First-principles data

When BaMn$_{2}$O$_{9}$P$_{2}$ (C2) is calculated with r2SCAN+U, the formation energy per atom is -2.6 eV atom⁻¹. We ran r2SCAN on a random alloy of Mg2Ge0.743Si0.257 (Fm-3m) and found that its mean first-shell distance R for Mg–Ge pairs is 2.76 Å and its mean first-shell distance R for Mg–Si pairs is 2.75 Å.